Simulation summary

Task: estimate the transition-state theory on rev-vdW-DF2//r²SCAN+rVV10 result for the reaction O-SiH(NMe2)(OH)* + H2O → O-SiH(OH)2* + HNMe2 (co-reactant's ligand exchange; following O-H* + SiH(NMe2)3 → O-SiH(NMe2)2* + HNMe2 and then O-SiH(NMe2)2* + H2O → O-SiH(NMe2)(OH)* + HNMe2; the grafted Si is bonded to one O of the surface) on α-cristobalite SiO2(101) with 4.9 single silanols per nm² (1.63 nm² cell) (remark: r2SCAN+rVV10 missed its lab check on barriers; a higher saddle may lie on the way; the products lie above the transition state).
Answer: log10 of the first-order rate constant in s⁻¹ for barrier crossing from the adsorbed state at 300 °C 5.3 and log10 of the first-order rate constant in s⁻¹ for barrier crossing from the adsorbed state at 400 °C 6.3

Task: estimate the transition-state theory on rev-vdW-DF2//r²SCAN+rVV10 result for the reaction Ge-H* + InMe3 → Ge-InMe2* + CH4 (ligand exchange on a hydrogen-ended surface) on H-passivated Ge(111), one H per top Ge (surface supercell of 1.25 nm²) (remark: not checked against measurements).
Answer: log₁₀ of the first-order rate constant for reaction from the adsorbed state, in s⁻¹, at 300 °C 4.7 and log₁₀ of the first-order rate constant for reaction from the adsorbed state, in s⁻¹, at 400 °C 5.8

Task: estimate the transition-state theory on HSE06-D3(BJ)//r²SCAN+rVV10 result for the reaction OH* + tBuOH → OtBu* + H2O (surface group's replacement) on hydroxylated cubic bixbyite In2O3(111) with 3.4 bridging OH groups per nm² (surface supercell of 1.78 nm²) (remark: not checked against measurements; the barrier may be largely the molecule's release from another site; the product isn't quite the equation's; the products lie above the transition state).
Answer: log₁₀ of the first-order rate constant for reaction from the adsorbed state, in s⁻¹, at 100 °C 10.0, log₁₀ of the first-order rate constant for reaction from the adsorbed state, in s⁻¹, at 200 °C 10.5, log₁₀ of the first-order rate constant for reaction from the adsorbed state, in s⁻¹, at 300 °C 10.9 and log₁₀ of the first-order rate constant for reaction from the adsorbed state, in s⁻¹, at 400 °C 11.2

Task: estimate the transition-state theory on RPBE//r²SCAN+rVV10 result for the reaction CH2* → CH* + H* (decomposition of an adsorbed fragment; the group's H moves to a surface Ge atom that is three or more bonds from its site) bridging neighbouring atoms of two dimers in one row (Ge and Ge) on otherwise adsorbate-free Si(001)(2×1) whose topmost atomic layer is Ge (simulation cell of area 2.36 nm²) (remark: r2SCAN+rVV10 missed its lab check on barriers; a state with two lone dangling bonds may have a lower, spin-polarized form; the surface rearranged as it relaxed).
Answer: decadic logarithm of the unimolecular rate constant in s⁻¹ for barrier crossing at 400 °C -3.5, decadic logarithm of the unimolecular rate constant in s⁻¹ for barrier crossing at 600 °C 0.4, decadic logarithm of the unimolecular rate constant in s⁻¹ for barrier crossing at 800 °C 2.8 and decadic logarithm of the unimolecular rate constant in s⁻¹ for barrier crossing at 1000 °C 4.5

Q: What does transition-state theory on HSE06-D3(BJ)//r²SCAN+rVV10 give for the reaction AlMe3 → AlMe2* + Me* (dissociative adsorption) on bare InP(110) (1.47 nm² cell) (remark: r2SCAN+rVV10 missed its lab check on barriers)?
A: The log₁₀ of the first-order rate constant for reaction from the adsorbed state, in s⁻¹, at 100 °C is 7.5, the log₁₀ of the first-order rate constant for reaction from the adsorbed state, in s⁻¹, at 200 °C is 8.7, the log₁₀ of the first-order rate constant for reaction from the adsorbed state, in s⁻¹, at 300 °C is 9.5 and the log₁₀ of the first-order rate constant for reaction from the adsorbed state, in s⁻¹, at 400 °C is 10.1.

Task: estimate the transition-state theory on HSE06-D3(BJ)//r²SCAN+rVV10 with a CCSD(T) cluster correction result for the etch step (*N)3Si(NH2) + HCl(g) → (*N)2SiCl(NH2) + *NH (HCl breaking the Si-N back bond) on β-Si3N4(10-10) with 4.5 NH2 and 4.5 NH per nm² (1.32 nm² cell) (remark: r2SCAN+rVV10 missed its lab check on barriers; a higher saddle may lie on the way; a proton is already shared or passed in the adsorbed state; the saddle covers only a later part of the step).
Answer: base-10 logarithm of the first-order rate constant in s⁻¹ for reaction of the adsorbed reactant at 25 °C -26.8, base-10 logarithm of the first-order rate constant in s⁻¹ for reaction of the adsorbed reactant at 250 °C -9.9 and base-10 logarithm of the first-order rate constant in s⁻¹ for reaction of the adsorbed reactant at 600 °C -0.9

Task: estimate the transition-state theory on HSE06-D3(BJ)//r²SCAN+rVV10 result for the reaction O-H* + BCl3 → O-BCl2* + HCl (first ligand exchange) on hydroxylated m-HfO2(-111) slab carrying 2.3 terminal OH, 2.3 bridging OH and 2.3 H2O per square nanometre (simulation cell of area 1.31 nm²) (remark: r2SCAN+rVV10 missed its lab check on barriers; a lower path may exist; other bonds change too).
Answer: log10 of the first-order rate constant in s⁻¹ for barrier crossing from the adsorbed state at 100 °C -2.5, log10 of the first-order rate constant in s⁻¹ for barrier crossing from the adsorbed state at 200 °C 0.9, log10 of the first-order rate constant in s⁻¹ for barrier crossing from the adsorbed state at 300 °C 3.1 and log10 of the first-order rate constant in s⁻¹ for barrier crossing from the adsorbed state at 400 °C 4.7

Q: What does transition-state theory on HSE06-D3(BJ)//r²SCAN+rVV10 give for the etch step (*Si)2SiBr2 → the surface without it + SiBr2(g) (SiBr2 leaving; once the site has reacted with 1 Br2) on Si(100)(2×1)-Br, one Br atop each dimer atom (cell area 1.18 nm²) (remark: r2SCAN+rVV10 missed its lab check on barriers; includes the strain of a crowded layer; one ligand starts as a bridge to another atom; other bonds change too)?
A: The log10(k [s⁻¹]) of the activated step at 25 °C is -5.7, the log10(k [s⁻¹]) of the activated step at 250 °C is 2.4 and the log10(k [s⁻¹]) of the activated step at 600 °C is 6.7.

Task: estimate the transition-state theory on HSE06-D3(BJ)//r²SCAN+rVV10 result for the reaction C2H5* + H* → C2H6(g) (recombinative desorption) at the two atoms of one dimer (Ga-C2H5 and As-H) on otherwise clean GaAs(001) c(4x4)α (for the centre dimer of a block in a cell of 1.28 nm²) (remark: r2SCAN+rVV10 missed its lab check on barriers; the surface rearranged as it relaxed).
Answer: common logarithm of the reaction rate constant over the barrier (s⁻¹) at T = 400 °C 1.9, common logarithm of the reaction rate constant over the barrier (s⁻¹) at T = 550 °C 3.9 and common logarithm of the reaction rate constant over the barrier (s⁻¹) at T = 700 °C 5.3

Q: What does transition-state theory on rev-vdW-DF2//r²SCAN+rVV10 give for the reaction AsH2C(CH3)3(g) + Cl* → AsHC(CH3)3* + HCl(g) (exchange with a surface group; the molecule's H atom bonds to the surface group's Cl atom, and the rest of the molecule stays on the surface) at a surface In atom at the trench's edge on otherwise clean InAs(001)-β2(2×4) (a neighbouring As bears H, 2.96 nm² cell) (remark: not checked against measurements; a lower path may exist; the products lie above the transition state; the saddle may be that of another motion)?
A: The log₁₀ of the first-order rate constant for reaction from the adsorbed state, in s⁻¹, at 400 °C is 5.0, the log₁₀ of the first-order rate constant for reaction from the adsorbed state, in s⁻¹, at 550 °C is 6.6 and the log₁₀ of the first-order rate constant for reaction from the adsorbed state, in s⁻¹, at 700 °C is 7.7.

Q: What does transition-state theory on RPBE//r²SCAN+rVV10 give for the reaction O-H* + O-AlEt2* → (O)2AlEt* + C2H6 (later ligand exchange; following O-H* + AlEt3 → O-AlEt2* + C2H6; the grafted Al is bonded to one O and one OH of the surface) on amorphous Ta2O5 surface with an OH density of 4.7 nm⁻² (surface supercell of 1.27 nm²) (remark: r2SCAN+rVV10 missed its lab check on barriers; one patch of a glass that a learned potential made)?
A: The common logarithm of the reaction rate constant over the barrier (s⁻¹) at T = 100 °C is 0.5, the common logarithm of the reaction rate constant over the barrier (s⁻¹) at T = 200 °C is 3.1, the common logarithm of the reaction rate constant over the barrier (s⁻¹) at T = 300 °C is 4.7 and the common logarithm of the reaction rate constant over the barrier (s⁻¹) at T = 400 °C is 5.9.

Task: estimate the transition-state theory on ωB97M-V//r²SCAN+rVV10 result for the ligand transfer F* + AlCl2(CH3) → Cl* + AlFCl(CH3), which hands Cl to a top Hf atom (originally bonded to 6 F) on HfF4(100) (1.52 nm² cell) (remark: r2SCAN+rVV10 missed its lab check on barriers; the products lie above the transition state).
Answer: lg k from the beginning of the path, k in s⁻¹, at 150 °C 11.2, lg k from the beginning of the path, k in s⁻¹, at 250 °C 11.3 and lg k from the beginning of the path, k in s⁻¹, at 350 °C 11.5

Task: estimate the transition-state theory on HSE06-D3(BJ)//r²SCAN+rVV10 result for the reaction N-AlMe2* + NH2 → N-AlMe(CH2)* + NH3 (hydrogen abstraction by a radical; following N-H* + AlMe3 → N-AlMe2* + CH4; the grafted Al is bonded to one N and one NH2 of the surface) on AlN(10-10), with one NH2 on each top Al and one H on each top N (0.93 nm² cell) (remark: not checked against measurements).
Answer: log10 of the first-order rate constant in s⁻¹ for barrier crossing from the adsorbed state at 300 °C 10.1 and log10 of the first-order rate constant in s⁻¹ for barrier crossing from the adsorbed state at 400 °C 10.4

Q: What does transition-state theory on rev-vdW-DF2//r²SCAN+rVV10 give for the ligand transfer F* + Sn(acac)2 → acac* + SnF(acac), which hands acac to a top Hf atom (originally bonded to 6 F) on HfOF2 in the amorphous phase (cell area 1.39 nm²) (remark: r2SCAN+rVV10 missed its lab check on barriers; a lower path may exist; one site of one small amorphous model; the products lie above the transition state)?
A: The log10 of the first-order rate constant in s⁻¹ for reaction of the adsorbed reactant at 150 °C is 10.5, the log10 of the first-order rate constant in s⁻¹ for reaction of the adsorbed reactant at 250 °C is 10.9 and the log10 of the first-order rate constant in s⁻¹ for reaction of the adsorbed reactant at 350 °C is 11.2.

Q: What does transition-state theory on HSE06-D3(BJ)//r²SCAN+rVV10 give for the ligand transfer F* + Ga(CH3)3 → CH3* + GaF(CH3)2, which hands CH3 to a top Sn atom (originally bonded to 6 F) on (001) surface of SnF4 (cell area 1.65 nm²) (remark: r2SCAN+rVV10 missed its lab check on barriers; its electronic state is in doubt)?
A: The log10 of the first-order rate constant in s⁻¹ for reaction of the adsorbed reactant at 150 °C is 5.6, the log10 of the first-order rate constant in s⁻¹ for reaction of the adsorbed reactant at 250 °C is 6.7 and the log10 of the first-order rate constant in s⁻¹ for reaction of the adsorbed reactant at 350 °C is 7.4.

Q: What does transition-state theory on rev-vdW-DF2//r²SCAN+rVV10 give for the reaction O-AlMe(OiPr)* + N2O → O-Al(OMe)(OiPr)* + N2 (oxidant's insertion; following O-H* + AlMe2(OiPr) → O-AlMe(OiPr)* + CH4; the grafted Al is bonded to one O and one OH of the surface) on hydroxylated α-Al2O3(0001) with 15.3 bridging OH per nm² (simulation cell of area 1.37 nm²) (remark: not checked against measurements)?
A: The log10 of the first-order rate constant in s⁻¹ for barrier crossing from the adsorbed state at 300 °C is 0.4 and the log10 of the first-order rate constant in s⁻¹ for barrier crossing from the adsorbed state at 400 °C is 2.0.

Task: estimate the transition-state theory on rev-vdW-DF2//r²SCAN+rVV10 result for the reaction AlCl3(g) → AlCl2* + Cl* (dissociative adsorption; AlCl2 goes to the In atom and Cl to the N atom) at two bonded surface atoms (bare In and bare N) on clean InN(11-20) (1.40 nm² cell) (remark: r2SCAN+rVV10 missed its lab check on barriers; a lower path may exist).
Answer: log₁₀ of the first-order rate constant for reaction from the adsorbed state, in s⁻¹, at 400 °C -7.5, log₁₀ of the first-order rate constant for reaction from the adsorbed state, in s⁻¹, at 550 °C -3.5 and log₁₀ of the first-order rate constant for reaction from the adsorbed state, in s⁻¹, at 700 °C -0.7

Task: estimate the transition-state theory on r²SCAN+rVV10 result for the reaction OH* → O* + H* (ligand's decomposition on a metal; following H2O → OH* + H) on bare Al(111) surface (surface supercell of 1.10 nm²) (remark: not checked against measurements).
Answer: common logarithm of the reaction rate constant over the barrier (s⁻¹) at T = 100 °C 3.2, common logarithm of the reaction rate constant over the barrier (s⁻¹) at T = 200 °C 5.3, common logarithm of the reaction rate constant over the barrier (s⁻¹) at T = 300 °C 6.7 and common logarithm of the reaction rate constant over the barrier (s⁻¹) at T = 400 °C 7.6